Calculated properties

crystal, system, method, remark, log10 of an upper bound on the high-pressure rate constant in s⁻¹ (200 °C), log10 of an upper bound on the high-pressure rate constant in s⁻¹ (300 °C), log10 of an upper bound on the high-pressure rate constant in s⁻¹ (400 °C)
gas-phase reaction HfF(OH)3 → HfF(OH)2 + OH, -, a collision-limit estimate on PBE0-D3(BJ), not checked against measurements, -40.5, -30.5, -23.5
the gas-phase reaction Cr(tfac)3 → Cr(tfac)2 + tfac, tfac: trifluoroacetylacetonato, a collision-limit estimate on r2SCAN-D4//PBE0-D3(BJ), not checked against measurements, -17.8, -10.9, -6.1